Calculated properties

- tetragonal zinc indium telluride (100) with a cubic ruthenium ditelluride (100) overlayer: r²SCAN+rVV10 with HSE06 band edges valence offset (film less substrate) -0.342 eV, conduction offset (film less substrate) -1.09 eV
- orthorhombic barium zinc fluoride (010) covered by cubic LaPb3(110): r²SCAN+rVV10 shortest distance across 2.50 Å, interface dipole 1.00 eV
- tetragonal molybdenum disilicide (001) covered by hexagonal trititanium aluminide (10-10), lattice match 2: r²SCAN+rVV10 work of separation 4.21 J/m², shortest distance across 2.34 Å, contact potential -1.11 eV
- hexagonal aluminum diboride (10-11) on a tetragonal Cu2HgSiTe4(110) substrate, lattice match 3: r²SCAN+rVV10 with HSE06 band edges (remark: this method failed a lab check: a barrier's change between two metals on one substrate) electron barrier 0.344 eV, hole barrier 0.349 eV
- Cd0.5Hg0.5Te/cadmium telluride on CdTe(001): HSE06 + SOC electron barrier from the first layer into the second 0.591 eV, hole barrier from the first layer into the second 0.250 eV, calculated first layer's gap 0.425 eV, calculated second layer's gap 1.27 eV
- hexagonal silicon nitride (10-10) covered by orthorhombic HfGeTe4(010): r²SCAN+rVV10 work of separation 0.526 J/m², shortest distance across 2.07 Å, interface dipole -0.618 eV
- cubic SrPd2(110) on a tetragonal CuBSe2(101) substrate: r²SCAN+rVV10 with HSE06 band edges (remark: this method failed a lab check: a barrier's change between two metals on one substrate) electron barrier 1.49 eV, hole barrier 0.852 eV
- hexagonal terbium(10-10) on a cubic barium zirconate (100) substrate: r²SCAN+rVV10 with HSE06 band edges (remark: this method failed a lab check: a barrier's change between two metals on one substrate; 4f levels left out) electron barrier 0.254 eV, hole barrier 4.43 eV
- tetragonal TaNi2(001) covered by cubic silver(100), lattice match 3: r²SCAN+rVV10 work of separation 2.88 J/m², shortest distance across 2.45 Å, contact potential -0.971 eV
- O impurity in Al at T = 400 K: r²SCAN free energy of segregation to grain boundaries -0.214 eV, segregation energy at the deepest site -0.207 eV, volume added per dissolved atom 9.61 Å³
- Rh2WMg (space group P4/mmm): r²SCAN (remark: the crystal is unstable) energy given off on taking up solid Mg 1.05 eV per Mg atom
- cubic gallium arsenide (111)B with a rhombohedral RbLuS2(0001) overlayer: r²SCAN+rVV10 with HSE06 band edges valence offset (film less substrate) -0.0503 eV, conduction offset (film less substrate) 1.88 eV
- Ag0.5K0.5SbO3/La0.5Bi0.5Ga0.75Sc0.25O3 on SrTiO3(001): a dielectric-dependent hybrid + SOC (remark: this method failed a lab check: barrier for electrons) electron barrier from the first layer into the second 3.07 eV
- orthorhombic ditungsten carbide (101) covered by cubic protactinium nitride (111): r²SCAN+rVV10 work of separation 4.46 J/m², shortest distance across 2.42 Å, contact potential -1.28 eV
- cubic TiPtGe(100) covered by hexagonal strontium(10-11): r²SCAN+rVV10 (remark: this method failed a lab check: work of separation) work of separation 2.11 J/m²
- P63/mmc MoSe2(0001) on P-3m1 MgAl2C2(0001), fit 2: r²SCAN+rVV10 with HSE06 band edges valence offset (film less substrate) -0.726 eV, conduction offset (film less substrate) -1.85 eV
- silicon/Ge0.75Si0.25 on Si0.75Ge0.25(001): HSE06 + SOC electron barrier from the first layer into the second 0.428 eV, hole barrier from the first layer into the second -0.661 eV, calculated first layer's gap 0.961 eV, calculated second layer's gap 0.728 eV
- rhombohedral zinc metagermanate (0001) covered by hexagonal LaGa2(0001): r²SCAN+rVV10 (remark: this method failed a lab check: work of separation) work of separation 1.78 J/m²
- indium phosphide (001) with an Yb3Ge5 overlayer: r²SCAN with HSE06 band edges (remark: this method failed a lab check: a barrier's change between two contacts on one III–V crystal; this method failed a lab check: a barrier's change between two nitrides or other such compounds on Si or Ge) electron barrier -0.243 eV, hole barrier 1.58 eV
- orthorhombic Y3GaO6(110) covered by tetragonal silver aluminum selenide (101): r²SCAN+rVV10 work of separation 1.21 J/m², shortest distance across 1.78 Å, interface dipole 2.15 eV
- bilayer with molybdenum disulfide on top of In2Se3-tet: r²SCAN+rVV10 binding energy 14.6 meV/Å², spacing 3.45 Å, interface dipole 0.0379 eV
- tetragonal Nb3Si2(110) covered by cubic Co2FeSi(110): r²SCAN+rVV10 work of separation 4.06 J/m², shortest distance across 2.25 Å, contact potential 0.328 eV
- cubic barium stannate (100) with a tetragonal praseodymium oxybromide (001) overlayer, lattice match 2: r²SCAN+rVV10 with HSE06 band edges (remark: 4f levels left out) valence offset (film less substrate) -1.18 eV, conduction offset (film less substrate) 1.62 eV
- bilayer with WSi2N4 on top of molybdenum diselenide: r²SCAN+rVV10 with HSE06 band edges (remark: this method failed a lab check: barrier for holes) hole barrier from the lower sheet into the upper 0.104 eV